DFT results

compound & symmetry & functional & result \\
\hline
Nb2PdAl3 & P6_3/mmc & DFT-r2SCAN & average QTAIM atomic volume of Nb 17.4 Å³; average QTAIM atomic volume of Pd 25.6 Å³; average QTAIM atomic volume of Al 11.1 Å³ \\
Yb2BeSi3 & Fmmm & DFT-r2SCAN & average QTAIM atomic volume of Yb 15.9 Å³; average QTAIM atomic volume of Be 4.2 Å³; average QTAIM atomic volume of Si 23.9 Å³ \\
AcTcPO & P4/nmm & DFT-r2SCAN & average QTAIM atomic volume of Ac 22.8 Å³; average QTAIM atomic volume of Tc 17.4 Å³; average QTAIM atomic volume of P 21.7 Å³; average QTAIM atomic volume of O 14.4 Å³ \\
YBe2B4O8(BO3) & Pna21 & DFT-r2SCAN & average QTAIM atomic volume of Y 12.8 Å³; average QTAIM atomic volume of Be 1.3 Å³; average QTAIM atomic volume of B 1.5 Å³; average QTAIM atomic volume of O 14.7 Å³ \\
Ca4RhZn3 & Pmm2 & DFT-r2SCAN & average QTAIM atomic volume of Ca 16.4 Å³; average QTAIM atomic volume of Rh 36.2 Å³; average QTAIM atomic volume of Zn 33.0 Å³ \\
Sr4NiRuO8 & Cmmm & r2SCAN+U & average QTAIM atomic volume of Sr 16.2 Å³; average QTAIM atomic volume of Ni 7.3 Å³; average QTAIM atomic volume of Ru 9.4 Å³; average QTAIM atomic volume of O 13.3 Å³ \\
BaSrCdBiSb & Cmc2_1 & r2SCAN+rVV10 & average QTAIM atomic volume of Ba 29.7 Å³; average QTAIM atomic volume of Sr 23.6 Å³; average QTAIM atomic volume of Cd 26.6 Å³; average QTAIM atomic volume of Bi 50.0 Å³; average QTAIM atomic volume of Sb 53.7 Å³ \\
Zr5Zn2Bi & I4/mcm & DFT-r2SCAN & average QTAIM atomic volume of Zr 19.0 Å³; average QTAIM atomic volume of Zn 22.1 Å³; average QTAIM atomic volume of Bi 32.8 Å³ \\
WMo3B4 & Amm2 & DFT-r2SCAN & average QTAIM atomic volume of W 13.1 Å³; average QTAIM atomic volume of Mo 12.4 Å³; average QTAIM atomic volume of B 8.0 Å³ \\
CaMg3Zn3 & P2_1/m & DFT-r2SCAN & average QTAIM atomic volume of Ca 17.7 Å³; average QTAIM atomic volume of Mg 17.5 Å³; average QTAIM atomic volume of Zn 26.5 Å³ \\
CaCo2Mn4O12 & C2 & r2SCAN+U+rVV10 & average QTAIM atomic volume of Ca 12.9 Å³; average QTAIM atomic volume of Co 7.3 Å³; average QTAIM atomic volume of Mn 6.7 Å³; average QTAIM atomic volume of O 12.7 Å³ \\
NaPb & I4_1/acd & DFT-r2SCAN & average QTAIM atomic volume of Na 12.2 Å³; average QTAIM atomic volume of Pb 50.4 Å³ \\